Simulation summary

Q: What does PBE0@PBE give for V_O^{0} in NaGaO2 (R-3m) (periodic cell with 28 atoms)?
A: The calculated largest spacing between adjacent energy levels near the Fermi level is 3.691 eV and the calculated energy gap between occupied and unoccupied states is 3.691 eV.